DFT results

DFT-PBE run on Gd2MoO6 (P-1) finished: crystal density = 7.03 g/cm^3, energy relative to competing phases = 11 meV per atom, cohesive energy per atom = 6.49 eV per atom
DFT-r2SCAN run on Be2VN3 (P-3m1) finished: crystal density = 3.82 g/cm^3, cohesive energy per atom = 5.41 eV per atom, DOS at the Fermi level = 0.071 per eV per atom
DFT-r2SCAN run on Mn11Cu2Ga7 (P4/mmm) finished: crystal density = 7.16 g/cm^3, energy relative to competing phases = 35 meV per atom, cohesive energy per atom = 3.33 eV per atom, DOS at the Fermi level = 0.56 per eV per atom
r2SCAN+rVV10 run on defect chalcopyrite CdGa2S4 (I-4) finished: crystal density = 4.03 g/cm^3, energy relative to competing phases = -30 meV per atom, cohesive energy per atom = 3.66 eV per atom [measured: density 4.03 g/cm³ (defect chalcopyrite)]
DFT-r2SCAN run on Li2EuTa2O7 (I4/mmm) finished: crystal density = 7.50 g/cm^3, energy relative to competing phases = 7 meV per atom, cohesive energy per atom = 6.47 eV per atom, DOS at the Fermi level = 0.22 per eV per atom
DFT-r2SCAN run on CoO(OH) (Fdd2) finished: crystal density = 5.61 g/cm^3, energy relative to competing phases = 11 meV per atom, cohesive energy per atom = 4.42 eV per atom [measured: CoO(OH) (NaHF2 type, R-3m): density 4.92 g/cm³ (X-ray density, X-ray powder diffraction)]
r2SCAN+rVV10 run on ε-Ag2V4O11 finished: crystal density = 4.98 g/cm^3, energy relative to competing phases = -1 meV per atom, cohesive energy per atom = 5.53 eV per atom
DFT-r2SCAN run on Sc3IrC4 (C2/m) finished: crystal density = 6.71 g/cm^3, energy relative to competing phases = -23 meV per atom, cohesive energy per atom = 6.83 eV per atom, DOS at the Fermi level = 0.17 per eV per atom
DFT-r2SCAN run on YNb2V2Fe8 (P6/mmm) finished: crystal density = 7.39 g/cm^3, cohesive energy per atom = 4.92 eV per atom, DOS at the Fermi level = 0.766 per eV per atom
DFT-r2SCAN run on Ba5Sr2Pd (I4/m) finished: crystal density = 3.80 g/cm^3, cohesive energy per atom = 2.35 eV per atom, DOS at the Fermi level = 1.06 per eV per atom
r2SCAN+rVV10 run on ReClF3 (P4/nmm) finished: crystal density = 5.46 g/cm^3, cohesive energy per atom = 4.20 eV per atom
r2SCAN+D4 run on (CHNCl2)(Cl2) (P-1) finished: crystal density = 1.96 g/cm^3